Computed values

CaLa2Se4 (P2/m)
functional: r²SCAN+rVV10
phonon cutoff frequency: 235 1/cm
maximum longitudinal phonon frequency at the Gamma point: 235 1/cm
⟨ω_ph⟩: 125 1/cm
θ_D (from mean phonon frequency): 241 K
largest gap in the phonon spectrum: 0 1/cm
zero-point energy correction: 23.3 meV per atom

Y4C7 (P21/c)
functional: r2SCAN
phonon cutoff frequency: 1799 1/cm
⟨ω_ph⟩: 452 1/cm
θ_D (from mean phonon frequency): 867 K
largest gap in the phonon spectrum: 514 1/cm
zero-point energy correction: 84.1 meV per atom
mass-specific isochoric heat capacity at 298 K: 0.448 kJ/(kg K)

antimony(III) sulfate (Sb2(SO4)3) (R-3)
functional: r2SCAN
phonon cutoff frequency: 1276 1/cm
maximum longitudinal phonon frequency at the Gamma point: 1275 1/cm

ZnGaAlSe4 (I-4)
functional: r2SCAN
phonon cutoff frequency: 386 1/cm
maximum longitudinal phonon frequency at the Gamma point: 386 1/cm
⟨ω_ph⟩: 178 1/cm
θ_D (from mean phonon frequency): 341 K
largest gap in the phonon spectrum: 86 1/cm
zero-point energy correction: 33.1 meV per atom